Crystal	System	Method	Remark	Segregation energy at the most stable site, relative to a substitutional site in bulk Ir (negative = favorable segregation) [eV]
Co at the Ir Σ3 (111)[1-10] symmetric tilt GB (fcc)	solute coverage of one atom per 0.77 nm²	r²SCAN	this method missed its lab check	-0.11
Ru segregant at the N-terminated Ir(111)/WC-type TaN(0001) coincidence interface	areal solute density 1/1.02 nm⁻², commensurate 16:13 surface cells, θ = 13.9°, ε(TaN) = 2.7%, 2.7%	PBEsol	not checked against measurements; an idealized interface, with no sites tried inside the TaN	-0.09